Cu1 P4, (010)-cut slab, t ≈ 7 Å, outermost P atoms replaced with Sb by PBEsol => work function 4.29 eV
Bi1 C2 Ge1 Hf4 [P-6m2, no. 187], (11-20) surface, 8.3 Å thick by r²SCAN => work function 3.87 eV